{"compound": "clean platinum (111) surface", "system": "reaction SiMe2(NMe2)2 → C6H17N2Si* + H* (by C-H scission; SiMe2(NMe2)2 = bis(dimethylamino)dimethylsilane), 1.07 nm² cell", "method": "r²SCAN+rVV10", "remark": "its electronic state is in doubt", "QTAIM charge of the reacting Pt atom at the transition state [e]": 0.01, "QTAIM charge of the reacting C atom at the transition state [e]": -0.91, "QTAIM charge of the reacting H atom at the transition state [e]": 0.12}